Q: What does DFT (PBEsol) give for Cu(111) under 3% of biaxial compression?
A: The electron work function is 5.06 eV.